{"formula": "TcCl2F5", "sg": "P-1", "xc": "HSE", "theoretical minimum direct band gap [eV]": 1.00}
{"formula": "HgAs", "sg": "R-3m", "xc": "r2SCAN+rVV10 shifted to the HSE06 gap", "index of refraction at 589 nm for light polarized perpendicular to the c-axis": 4.24, "c-axis refractive index at 589 nm": 4.17}